| crystal | symmetry | functional | remark | formation energy [eV/atom] |
|---|---|---|---|---|
| BiAsOS₂ | Ima2, No. 46 | rev-vdW-DF2 | doubtful: it includes the strain energy of another functional's geometry | -0.52 |
| YScAl₂N₄ | P4/mmm, No. 123 | HSE06 | - | -1.25 |
| BaSr₂CaS₄ | P2/m, No. 10 | r2SCAN | - | -2.43 |
| CsYZnSe₃ | Cmcm, No. 63 | LDA | doubtful: it includes the strain energy of another functional's geometry | -1.42 |
| InGaAs₂ | P4/nmm, No. 129 | PBEsol | - | -0.01 |
| MgAg₂GeS₄ | I-42m, No. 121 | LDA | - | -0.60 |
| Y₂In₂BN₅ | R-3m, No. 166 | r2SCAN+rVV10 | - | -0.39 |
| Mg₂Cd₄S₃Se₃ | Cm, No. 8 | rev-vdW-DF2 | doubtful: it includes the strain energy of another functional's geometry | -0.83 |
| SrRh4P3 | P4/mmm | SOGGA | - | -0.94 |
| TaRhPt | P63/mmc | WC | doubtful: it includes the strain energy of another functional's geometry | -0.56 |
| Ta₂Ti₂GeSi | P4mm, No. 99 | HSE06 | - | -0.58 |
| ZrNi₂Cu₃ | P6/mmm, No. 191 | LDA | - | -0.20 |
| Y₂AgSn | Fm-3m, No. 225 | rev-vdW-DF2 | - | -0.55 |
| WCo8 | I4/mmm | PBEsol | - | 0.03 |
| Ga₂SSe₂ | Cm, No. 8 | r2SCAN | - | -0.73 |
| Ta₂Au₃ | P4/nmm, No. 129 | LDA | doubtful: it includes the strain energy of another functional's geometry | -0.06 |
| RbGaH4 | F-43m | HSE06 | - | -0.20 |
| In₅AlP₄As₂ | P3m1, No. 156 | rVV10 | doubtful: it includes the strain energy of another functional's geometry | -0.24 |
| KNa2Au3SbAs | R3m | PBEsol | - | -0.39 |
| MgCd₄S₂Te₃ | R3m, No. 160 | PBEsol | - | -0.54 |
| Ti6AlSb2 | P-62m | PBEsol | - | -0.44 |
| ScIr₃B₂ | P6/mmm, No. 191 | MACE-MPA-0 (machine-learned potential) | - | -0.65 |
| NbV2Au9 | P-3m1 | PET-OMat-S (machine-learned potential) | - | 0.11 |
| Cs2SrSn2Se3S | Cm | LDA | doubtful: it includes the strain energy of another functional's geometry | -1.11 |